Crystal & Method & V-F distance to the leaving ligand in the reactant [Å] & Total Wiberg-Mayer bond order to the leaving ligand & Relaxed force constant of the bond that breaks [N/m] & Bader charge on the leaving ligand in the reactant [e] & Electronic dissociation energy to unrelaxed fragments [kJ/mol] \\
\hline
gas-phase reaction VFCl3 → VCl3 + F & PBE0-D3(BJ) & 1.708 & 0.90 & 486 & -0.58 & 471 \\